DFT results

Calculations on the (10-10) surface of hexagonal FeTe [P63/mmc] (3.6 Å film) with GGA-PBE yield a mean distance to the nearest neighbour of 2.617 Å, a distance between the film's outermost nuclei of 2.422 Å and a shortest distance between two atoms of 2.531 Å.